DFT results

compound & space group & system & theory & remark & result \\
\hline
orthorhombic ordered Hf₀.₅Zr₀.₅O₂ & #65 & Taᵢ & r²SCAN with HSE06 band edges & a lower state may be missing; spin-orbit coupling matters here, and is left out; less sure for a partly filled d or f shell; the host's gap may be too narrow & charge-state transition level (0/-) referenced to the VBM 4.45 eV; charge-state transition level (0/-) under the CBM 0.85 eV \\
anatase (titania) & - & Bi_Ti, in its lowest form at each charge & DD-r²SCAN & not checked against measurements & charge-state transition level (+/-) referenced to the VBM 2.89 eV; pressure coefficient of ε(+1/-1) − E_V 26 meV/GPa; pressure coefficient of the (+1/-1) transition level relative to the conduction band, as depth below the CBM -28 meV/GPa \\
wurtzite aluminum nitride & - & Ge_N, net spin 0 μB at charge +5 and 1 μB at charge +4 & DD-r²SCAN & one charge is never the lowest (negative U); an unsure charge correction & charge-state transition level (5+/4+) referenced to the VBM 1.86 eV; charge-state transition level (5+/4+) under the CBM 4.79 eV \\
diamond cubic Si & Fd-3m & Zn on Si's site next to a vacancy of Si, net spin 0 μB at charge 0 and 1 μB at charge -1 & HISS & it has rearranged away from the named sites; this method missed its lab check & charge-state transition level (0/-) referenced to the VBM 0.58 eV; charge-state transition level (0/-) under the CBM 0.84 eV \\
Cl_O defect in a free-standing BiOCl monolayer & - & - & HSE & the same atoms are lower as another defect; such values missed their lab check & charge-state transition level (+/0) referenced to the VBM 3.05 eV; charge-state transition level (+/0) under the CBM 0.72 eV; (+1/0) charge transition level relative to the vacuum level -5.13 eV; charge-state transition level (0/-) referenced to the VBM 3.60 eV; charge-state transition level (0/-) under the CBM 0.17 eV; (0/-1) charge transition level relative to the vacuum level -4.58 eV \\
alpha-quartz SiO2 & P3221 & interstitial K, net spin 0 μB at charge +1 and 1 μB at charge 0 & DD-r²SCAN & one charge is never the lowest (negative U) & charge-state transition level (+/0) referenced to the VBM 9.32 eV; charge-state transition level (+/0) under the CBM 1.26 eV \\
2H-tungsten diselenide & - & Ru_W & r²SCAN+rVV10 with HSE06 band edges & less sure for a partly filled d or f shell; a lower state may be missing & charge-state transition level (0/-) referenced to the VBM 1.30 eV; charge-state transition level (0/-) under the CBM 0.20 eV \\
InAl7N8 & Cm & Bi on Al's site, an ordered alloy, on the 2a site with 4 N neighbours at a mean 1.91 Å & r²SCAN with HSE06 band edges & spin-orbit coupling matters here, and is left out; a charge may not be stable; the host's gap may be too narrow & charge-state transition level (0/-) referenced to the VBM 4.51 eV; charge-state transition level (0/-) under the CBM 0.02 eV \\
wurtzite cadmium sulphide & #186 & Crᵢ & r²SCAN+rVV10 with HSE06 band edges & a lower state may be missing; less sure for a partly filled d or f shell; a charge may not be stable; an unsure finite-size correction & charge-state transition level (3+/2+) referenced to the VBM 0.24 eV; charge-state transition level (3+/2+) under the CBM 1.99 eV \\
substitutional Hf–Te vacancy complex, with Hf at the Mo site, in freestanding monolayer 2H-MoTe₂ & - & - & rev-vdW-DF2 & such values missed their lab check & charge-state transition level (+/0) referenced to the VBM 0.05 eV; charge-state transition level (+/0) under the CBM 1.06 eV; (+1/0) charge transition level relative to the vacuum level -5.03 eV; charge-state transition level (0/-) referenced to the VBM 0.33 eV; charge-state transition level (0/-) under the CBM 0.77 eV; (0/-1) charge transition level relative to the vacuum level -4.75 eV \\
α-aluminum oxide & #167 & P_Al, net spin 0 μB at charge +2 and 1 μB at charge +1 & r²SCAN & one charge is never the lowest (negative U); this method missed its lab check & charge-state transition level (2+/+) referenced to the VBM 4.14 eV; charge-state transition level (2+/+) under the CBM 3.01 eV \\
monoclinic HfO2 & P21/c & La on Hf's site next to interstitial H, net spin 2 μB at charge +2 and 1 μB at charge +1 & HSE & the same atoms are lower as another defect; the host itself traps this carrier about as well & charge-state transition level (2+/+) referenced to the VBM 0.27 eV; charge-state transition level (2+/+) under the CBM 5.45 eV \\